Calculated properties

- adlayer of cod on Si-terminated PtSi(011) (axes b < a < c), 1.58 nm² cell, cod: 1,5-cyclooctadiene: rev-vdW-DF2 (remark: not checked against measurements; the surface itself rearranges; a forced packing, past saturation) mean adsorption energy per adsorbate (negative if bound) (4.4 per nm²) 0.15 eV
- an adlayer of NH3 on Mo(111), 1.2 nm² cell: RPBE//rev-vdW-DF2 mean adsorption energy per adsorbate (negative if bound) (0.8 per nm²) -0.68 eV, mean adsorption energy per adsorbate (negative if bound) (3.3 per nm²) -0.55 eV, mean adsorption energy per adsorbate (negative if bound) (5.8 per nm²) -0.41 eV, mean adsorption energy per adsorbate (negative if bound) (7.5 per nm²) -0.25 eV, mean adsorption energy per adsorbate (negative if bound) (9.2 per nm²) -0.08 eV
- adlayer of COD on Ru(0001), 1.59 nm² cell, cod: 1,5-cyclooctadiene: optB88-vdW//rev-vdW-DF2 (remark: not checked against measurements) mean adsorption energy per adsorbate (negative if bound) (0.6 per nm²) -2.16 eV, mean adsorption energy per adsorbate (negative if bound) (1.3 per nm²) -2.02 eV, mean adsorption energy per adsorbate (negative if bound) (1.9 per nm²) -1.95 eV, mean adsorption energy per adsorbate (negative if bound) (3.1 per nm²) -1.63 eV
- CO/HfN(100), Hf/N-terminated surface, in-plane cell area 1.03 nm²: RPBE//rev-vdW-DF2 (remark: not checked against measurements) mean adsorption energy per adsorbate (negative if bound) (1.0 per nm²) -0.59 eV, mean adsorption energy per adsorbate (negative if bound) (3.9 per nm²) -0.76 eV, mean adsorption energy per adsorbate (negative if bound) (5.8 per nm²) -0.73 eV, mean adsorption energy per adsorbate (negative if bound) (7.8 per nm²) -0.70 eV, mean adsorption energy per adsorbate (negative if bound) (9.7 per nm²) -0.67 eV, mean adsorption energy per adsorbate (negative if bound) (10.7 per nm²) -0.54 eV
- overlayer of CO on Al-terminated Al3Ti(110), in-plane cell area 1.4 nm²: r2SCAN+rVV10//rev-vdW-DF2 (remark: not checked against measurements) mean adsorption energy per adsorbate (negative if bound) (0.7 per nm²) -1.29 eV, mean adsorption energy per adsorbate (negative if bound) (2.1 per nm²) -1.22 eV, mean adsorption energy per adsorbate (negative if bound) (4.3 per nm²) -1.10 eV
- PF3-covered Si-terminated MnP-type RhSi(011) (cell setting b < a < c), in-plane cell area 1.58 nm²: rev-vdW-DF2 (remark: not checked against measurements) mean adsorption energy per adsorbate (negative if bound) (0.6 per nm²) -1.17 eV, mean adsorption energy per adsorbate (negative if bound) (1.3 per nm²) -1.18 eV, mean adsorption energy per adsorbate (negative if bound) (1.9 per nm²) -1.19 eV, mean adsorption energy per adsorbate (negative if bound) (2.5 per nm²) -1.19 eV, mean adsorption energy per adsorbate (negative if bound) (3.2 per nm²) -1.13 eV, mean adsorption energy per adsorbate (negative if bound) (3.8 per nm²) -1.08 eV
- overlayer of CO on Si-terminated TaSi2(10-12), in-plane cell area 1.53 nm²: r2SCAN+rVV10//rev-vdW-DF2 (remark: not checked against measurements; at best metastable in rev-vdW-DF2; lies above a mixture of thinner and denser layers in rev-vdW-DF2) mean adsorption energy per adsorbate (negative if bound) (11.8 per nm²) -0.83 eV
- an adlayer of CH3 on Ni-terminated δ-Ni2Si(100) (axes b < a < c), 1.05 nm² cell: rev-vdW-DF2 (remark: not checked against measurements; the surface itself rearranges; at best metastable in rev-vdW-DF2; may be far too high, as forms that rebuild the surface were set aside) mean adsorption energy per adsorbate (negative if bound) (12.4 per nm²) -1.29 eV
- CH3 adsorbed on Ru/Si-terminated CsCl-type RuSi(110), in-plane cell area 0.97 nm²: rev-vdW-DF2 (remark: not checked against measurements) mean adsorption energy per adsorbate (negative if bound) (1.0 per nm²) -1.84 eV, mean adsorption energy per adsorbate (negative if bound) (4.1 per nm²) -1.88 eV, mean adsorption energy per adsorbate (negative if bound) (6.2 per nm²) -1.82 eV, mean adsorption energy per adsorbate (negative if bound) (7.2 per nm²) -1.81 eV, mean adsorption energy per adsorbate (negative if bound) (8.2 per nm²) -1.78 eV, mean adsorption energy per adsorbate (negative if bound) (9.3 per nm²) -1.68 eV
- overlayer of NH3 on Al-terminated RuAl(100), in-plane cell area 1.07 nm²: RPBE//rev-vdW-DF2 (remark: not checked against measurements; at best metastable in rev-vdW-DF2; the program warned about an electronic state) mean adsorption energy per adsorbate (negative if bound) (8.4 per nm²) -0.08 eV
- adlayer of COD on Ir(111), 1.61 nm² cell, cod: 1,5-cyclooctadiene: rev-vdW-DF2 (remark: not checked against measurements) mean adsorption energy per adsorbate (negative if bound) (0.6 per nm²) -2.13 eV, mean adsorption energy per adsorbate (negative if bound) (1.2 per nm²) -2.04 eV, mean adsorption energy per adsorbate (negative if bound) (1.9 per nm²) -1.98 eV, mean adsorption energy per adsorbate (negative if bound) (2.5 per nm²) -1.82 eV, mean adsorption energy per adsorbate (negative if bound) (3.1 per nm²) -1.78 eV
- CH3 adsorbed on Rh(211), in-plane cell area 1.07 nm²: rev-vdW-DF2 mean adsorption energy per adsorbate (negative if bound) (10.3 per nm²) -1.84 eV
- CH3 on Si-terminated t-MoSi2(112), in-plane cell area 1.24 nm²: optB88-vdW//rev-vdW-DF2 (remark: not checked against measurements; the surface itself rearranges; may be far too high, as forms that rebuild the surface were set aside) mean adsorption energy per adsorbate (negative if bound) (11.3 per nm²) -1.83 eV, mean adsorption energy per adsorbate (negative if bound) (12.1 per nm²) -1.63 eV
- CO/NiSi(111), Ni/Si-terminated surface, in-plane cell area 1.16 nm²: r2SCAN+rVV10//rev-vdW-DF2 (remark: not checked against measurements; a forced packing, past saturation) mean adsorption energy per adsorbate (negative if bound) (11.2 per nm²) -0.85 eV
- CH3/CoAl(110), Al/Co-terminated surface, in-plane cell area 0.91 nm²: optB88-vdW//rev-vdW-DF2 (remark: not checked against measurements) mean adsorption energy per adsorbate (negative if bound) (1.1 per nm²) -2.18 eV, mean adsorption energy per adsorbate (negative if bound) (3.3 per nm²) -2.18 eV, mean adsorption energy per adsorbate (negative if bound) (4.4 per nm²) -2.18 eV, mean adsorption energy per adsorbate (negative if bound) (6.6 per nm²) -1.99 eV, mean adsorption energy per adsorbate (negative if bound) (7.7 per nm²) -1.91 eV, mean adsorption energy per adsorbate (negative if bound) (8.8 per nm²) -1.83 eV
- AlF adsorbate layer on the Al-terminated (110) surface of γ-TiAl, in-plane cell area 1.37 nm²: optB88-vdW//rev-vdW-DF2 (remark: not checked against measurements; at best metastable in rev-vdW-DF2; lies above a mixture of thinner and denser layers in rev-vdW-DF2) mean adsorption energy per adsorbate (negative if bound) (11.0 per nm²) -1.85 eV